DFT results

We ran HSE06 on RhTiRuSe4 (Cm) and found that its size of the largest magnetic moment inside any titanium atomic sphere is 0.76 μ_B.